1. Be4 Te5 Zn1 (I-4m2): PET-OMat-S+D3(BJ) (machine-learned potential) G_Hill 35.57 GPa, E_VRH 88.63 GPa, c11 111.6 GPa, c12 20.26 GPa, c13 41.84 GPa, c33 92.17 GPa
2. HfZrTi2N4 (R3m): LAK D(E) averaged from about 0.2 eV below to about 0.2 eV above E_F 0.334 states/eV per atom
3. Sn2PtSe6 (C2/m), -2% biaxial strain in the (001) plane: rev-vdW-DF2 mean atomic volume 24 A^3/atom
4. Ga3 Gd1 Pd2 (P6/mmm): PBEsol mass per unit volume 9.362 g cm⁻³, mean NN distance 2.685 Å, unit-cell parameter a 5.295 Å, c lattice constant 4.232 Å, average Ga-site bond length (8 nearest neighbors) 2.629 Å